According to DFT-HSE06, Sc7P3 (#186) has a N(E) within ~0.4 eV of EF of 0.598 states/eV per atom.
According to DFT (LDA), Co5Ag2Cu (P3m1) has a N(E) within ~0.4 eV of EF of 0.938 states/eV per atom, a spin polarization near the Fermi level of -54.99 % and a max. atomic spin moment ms of 1.620 μ_B.
At the DFT (LDA) level, Ni4AuAl3 (P4/mmm) shows a N(E) within ~0.4 eV of EF of 0.474 states/eV per atom.
According to DFT-HSE06, Y3In4 (#148) has a N(E) within ~0.4 eV of EF of 0.532 states/eV per atom.
According to AM05, a neutral nickel interstitial defect (Ni_i) in trigonal BaSi2 (54-atom simulation cell) has a N(E) within ~0.4 eV of EF of 0.322 states/eV per atom.
At the SOGGA level, LaPtPdIn (#160) shows a N(E) within ~0.4 eV of EF of 0.509 states/eV per atom.
According to DFT-PBEsol, BaSrAu2Sn (C2) has a N(E) within ~0.4 eV of EF of 0.402 states/eV per atom and a ΔH_mix relative to Ba2Au2Sn (Immm) and Sr2Au2Sn (Immm) of 9.152 meV atom⁻¹.
At the HSE12 level, Mg2YCu9 (#12) shows a N(E) within ~0.4 eV of EF of 0.307 states/eV per atom.
At the BEEF-vdW level, TaVCu (#65) shows a N(E) within ~0.4 eV of EF of 0.913 states/eV per atom and a ΔH_mix relative to V2Cu (Fmmm) and Ta2Cu (Fmmm) of 15.06 meV atom⁻¹.
According to MS-B86bl, Ta3NbPd8 (Immm) has a N(E) within ~0.4 eV of EF of 0.513 states/eV per atom.
According to LAK, NbCr2 (#141) has a N(E) within ~0.4 eV of EF of 0.955 states/eV per atom.
At the r²SCAN+SOC level, a neutral vacant tantalum site (Va_Ta) in Hf2Ta2C3N (#47) (32-atom simulation cell) shows a N(E) within ~0.4 eV of EF of 0.207 states/eV per atom.